Computed values

| crystal | symmetry | system | method | remark | result |
|---|---|---|---|---|---|
| Pt2S3Se | - | neutral S vacancy (site 1 of 3) in a sheet, 36-atom cell | r²SCAN+D3(BJ) | doubtful | electron affinity 5.00 eV |
| In2Ga2Al3As7 | Cm | - | DFT (r2SCAN) | - | lattice constant a 7.098 Å; lattice constant b 4.098 Å; lattice constant c 23.59 Å |
| Cd5ZnS6 | Pm | neutral Cd vacancy (site 4 of 5), 24-atom cell | DFT (r2SCAN) | doubtful: the moment doesn't fit the electron count, so bands are partly filled on this k-mesh | calculated widest gap near the Fermi level 1.569 eV; calculated gap between filled and empty levels 0.000 eV |
| HfTiSi | P-62m, No. 189 | (10-10) face, 18.0 Å thick layer | OFR2 | - | density of states within about 0.2 eV of the Fermi level 0.758 states/eV per atom |
| MgCdS2 | R3m | (11-20) surface, 10.2 Å film | hybrid DFT (HSE06) | - | calculated band gap 3.18 eV |
| MnFe2Pt2Ni5 | P4mm, No. 99 | point defect Ga(Ni) (site 5 of 5), 20% Ga-doped | PBEsol+DMFT | - | largest lasting moment of a d shell in the paramagnet 2.712 μB; largest instantaneous moment of a d shell 3.090 μB |
| ScNi2P2 | I4/mmm, No. 139 | - | vdW-DF2 | - | density of states within about 0.4 eV of the Fermi level 0.355 states/eV per atom |
| TiRuO3 | R-3 | neutral Ru vacancy, 40-atom cell | hybrid DFT (HSE06) | - | calculated widest gap near the Fermi level 0.843 eV; calculated gap between filled and empty levels 0.129 eV; net spin moment of the cell 2 μB; largest spin moment on one atom 0.365 μB |
| Rb2SiS3 | C2/m | K substituting for Rb (5-fold site), 1 in 12 | DFT (r2SCAN) | - | calculated widest gap near the Fermi level 3.251 eV; calculated gap between filled and empty levels 3.251 eV |
| CuGe2As3 | Cc | - | DFT (r2SCAN) | - | formation energy -0.07 eV per atom |
| La3NiIr2Zn3 | P-62m | - | hybrid DFT (HSE06) | - | density of states within about 0.4 eV of the Fermi level 0.453 states/eV per atom |
| ScNbRuRh | F-43m, No. 216 | (110) face, 6.7 Å thick layer | DFT-LDA | - | work function 4.11 eV |
| MnP-type RhSb | - | - | DFT (PBEsol) | - | density of states within about 0.2 eV of the Fermi level 0.397 states/eV per atom |
| ZrNb5Au2 | P-4m2, No. 115 | - | optB88-vdW | doubtful: it includes the strain energy of another functional's geometry | energy of mixing from Nb3Au and Zr3Au in the Pm-3n structure -2.906 meV/atom |
| Ir4Ni5 | I4/mmm, No. 139 | - | DFT (r2SCAN) | - | lattice constant a 7.805 Å; lattice constant c 3.621 Å; density 15.99 g/cm³; mean distance to the nearest neighbour 2.575 Å; mean distance from Ni to its 12 nearest neighbours 2.589 Å |
| WPd7Pt | Imm2, No. 44 | - | DFT (r2SCAN) | - | calculated band gap 0.00 eV |